DFT results

formula; space group; method; remark; result
the gas-phase dissociation HfF4(PMe3) → HfF4 + PMe3; -; r2SCAN-D4//ωB97X-D3(BJ); not checked against measurements; bond dissociation energy at 0 K 0.93 eV
Nb3B2; P4/mbm; RPBE//rev-vdW-DF2; not checked against measurements; ΔHf -0.66 eV/atom